Computed values

| formula | space group | system | method | remark | metastable ε(-1/-2) − Ev [eV] | metastable Ec − ε(-1/-2) [eV] |
|---|---|---|---|---|---|---|
| monoclinic HfO2 | P2_1/c | Sc_Hf-Ba_Hf complex | HSE | the host may rearrange around Ba_Hf–Sc_Hf(-1) | 2.12 | 3.57 |